Calculated properties

## RuTi (space group Pm-3m), Y migration by the vacancy mechanism, starting from Y on Ru's site and a vacancy of Ru, whose lowest pair has Y moved to Ti's site, rich limits set by the pure elements or spontaneous vacancies, ignoring other compounds
RPBE on r2SCAN geometries results
remark: the same calculation in r2SCAN missed its lab check; a structure wasn't relaxed in its final electronic state; may not be converged with the cell's size; an upper bound; diffusion in real samples may be far faster
activation energy of diffusion with equilibrium vacancies (Ru-rich): 5.57 eV
activation energy of diffusion with equilibrium vacancies (Ti-rich): 4.08 eV

## Hf (space group P6_3/mmc, hexagonal), potassium diffusion by exchange with a vacancy, substituting for Hf, as a complex with a vacant Hf site
optB86b-vdW on r2SCAN geometries results
remark: the same calculation in r2SCAN missed its lab check on differences between solutes
activation energy of diffusion with equilibrium vacancies: 2.92 eV
activation energy of diffusion at a fixed vacancy concentration: 0.60 eV

## N1 Ti1 (space group Fm-3m, cubic), osmium diffusion by exchange with a vacancy, N sublattice, paired with V_N, rich limits at the elemental references or the onset of spontaneous vacancy formation, other compounds not considered
RPBE on r2SCAN geometries results
remark: the same calculation in r2SCAN missed its lab check; diffusion in real samples may be far faster
activation energy of diffusion with equilibrium vacancies (Ti-rich): 2.02 eV
activation energy of diffusion with equilibrium vacancies (N-rich): 3.79 eV

## NbN (space group P-6m2), Y migration by the vacancy mechanism, on Nb's site, paired with a vacancy of Nb, rich limits set by the pure elements or spontaneous vacancies, ignoring other compounds
optB86b-vdW on r2SCAN geometries results
remark: the same calculation in r2SCAN missed its lab check; diffusion in real samples may be far faster
activation energy of diffusion with equilibrium vacancies (Nb-rich): 6.09 eV
activation energy of diffusion with equilibrium vacancies (N-rich): 3.42 eV

## C1 Zr1 (space group Fm-3m, cubic), potassium diffusion by exchange with a vacancy, Zr sublattice, paired with V_Zr, rich limits at the elemental references or the onset of spontaneous vacancy formation, other compounds not considered
PBEsol on r2SCAN geometries results
remark: the same calculation in r2SCAN missed its lab check; a lower path may be missing; diffusion in real samples may be far faster
activation energy of diffusion with equilibrium vacancies (Zr-rich): 7.94 eV
activation energy of diffusion with equilibrium vacancies (C-rich): 6.97 eV

## Ti5Si3 (space group P63/mcm), Zr migration by the vacancy mechanism, on Ti's site, paired with a vacancy of Ti, rich limits set by the pure elements or spontaneous vacancies, ignoring other compounds
optB86b-vdW on r2SCAN geometries results
remark: the same calculation in r2SCAN missed its lab check; a structure wasn't relaxed in its final electronic state; diffusion in real samples may be far faster
activation energy of diffusion with equilibrium vacancies (Ti-rich): 5.60 eV
activation energy of diffusion with equilibrium vacancies (Si-rich): 4.36 eV

## Ni1 Si1 (space group Pnma, orthorhombic), antimony diffusion by exchange with a vacancy, Si-site species + V_Si pair, cell setting b < a < c, chemical-potential range cut off by elemental precipitation or spontaneous vacancies, stability against other compounds not imposed
RPBE on r2SCAN geometries results
remark: the same calculation in r2SCAN missed its lab check; an upper bound; diffusion in real samples may be far faster
activation energy of diffusion with equilibrium vacancies (Ni-rich): 1.46 eV
activation energy of diffusion with equilibrium vacancies (Si-rich): 2.38 eV

## Ru1 Si1 (space group Pm-3m, cubic), yttrium diffusion by exchange with a vacancy, Si sublattice, paired with V_Si, rich limits at the elemental references or the onset of spontaneous vacancy formation, other compounds not considered
PBEsol on r2SCAN geometries results
remark: the same calculation in r2SCAN missed its lab check; diffusion in real samples may be far faster
activation energy of diffusion with equilibrium vacancies (Ru-rich): 2.56 eV
activation energy of diffusion with equilibrium vacancies (Si-rich): 3.48 eV

## Al1 Ni1 (space group Pm-3m, cubic), calcium diffusion by exchange with a vacancy, initial Ca substitution on the Ni sublattice with an Ni vacancy, most stable pair places Ca on an Al site, chemical-potential bounds set by the pure elements or zero vacancy formation energy, no other compounds considered
r2SCAN meta-GGA results
remark: this method missed its lab check; may not be converged with the cell's size; an upper bound; diffusion in real samples may be far faster
activation energy of diffusion with equilibrium vacancies (Ni-rich): 3.69 eV
activation energy of diffusion with equilibrium vacancies (Al-rich): 2.63 eV

## TiSi2 (space group Cmcm), Co migration by the vacancy mechanism, on Si's site, paired with a vacancy of Si, axes a < c < b, rich limits set by the pure elements or spontaneous vacancies, ignoring other compounds
r2SCAN meta-GGA results
remark: this method missed its lab check; diffusion in real samples may be far faster
activation energy of diffusion with equilibrium vacancies (Ti-rich): 1.19 eV
activation energy of diffusion with equilibrium vacancies (Si-rich): 1.90 eV

## Al1 C1 V2 (space group P6_3/mmc, hexagonal), niobium diffusion by exchange with a vacancy, substituting for Al, as a complex with a vacant Al site
RPBE on r2SCAN geometries results
remark: the same calculation in r2SCAN missed its lab check; diffusion in real samples may be far faster
activation energy of diffusion with equilibrium vacancies (against bulk Al): 3.73 eV

## C1 Hf1 (space group Fm-3m, cubic), titanium diffusion by exchange with a vacancy, Hf sublattice, paired with V_Hf, rich limits at the elemental references or the onset of spontaneous vacancy formation, other compounds not considered
RPBE on r2SCAN geometries results
remark: the same calculation in r2SCAN missed its lab check; a lower path may be missing; diffusion in real samples may be far faster
activation energy of diffusion with equilibrium vacancies (Hf-rich): 12.11 eV
activation energy of diffusion with equilibrium vacancies (C-rich): 10.99 eV

## Al2 Cu1 (space group I4/mcm, tetragonal), cobalt diffusion by exchange with a vacancy, initial Co substitution on the Al sublattice with an Al vacancy, most stable pair places Co on a Cu site, chemical-potential bounds set by the pure elements or zero vacancy formation energy, no other compounds considered
optB86b-vdW on r2SCAN geometries results
remark: the same calculation in r2SCAN missed its lab check; diffusion in real samples may be far faster
activation energy of diffusion with equilibrium vacancies (Cu-rich): 1.79 eV
activation energy of diffusion with equilibrium vacancies (Al-rich): 2.03 eV

## Zr (space group P6_3/mmc, hexagonal), vanadium diffusion by exchange with a vacancy, substituting for Zr, as a complex with a vacant Zr site
r2SCAN meta-GGA results
remark: this method missed its lab check on differences between solutes
activation energy of diffusion with equilibrium vacancies: 2.88 eV
activation energy of diffusion at a fixed vacancy concentration: 0.59 eV

## Nb1 Si2 (space group P6_222, hexagonal), silver diffusion by exchange with a vacancy, Nb sublattice, paired with V_Nb, rich limits at the elemental references or the onset of spontaneous vacancy formation, other compounds not considered
optB86b-vdW on r2SCAN geometries results
remark: the same calculation in r2SCAN missed its lab check; an upper bound; diffusion in real samples may be far faster
activation energy of diffusion with equilibrium vacancies (Nb-rich): 8.10 eV
activation energy of diffusion with equilibrium vacancies (Si-rich): 6.51 eV

## Co1 Si2 (space group Fm-3m, cubic), lanthanum diffusion by exchange with a vacancy, Si sublattice, paired with V_Si, rich limits at the elemental references or the onset of spontaneous vacancy formation, other compounds not considered
optB86b-vdW on r2SCAN geometries results
remark: the same calculation in r2SCAN missed its lab check; a structure wasn't relaxed in its final electronic state; an upper bound; diffusion in real samples may be far faster
activation energy of diffusion with equilibrium vacancies (Co-rich): 1.19 eV
activation energy of diffusion with equilibrium vacancies (Si-rich): 1.86 eV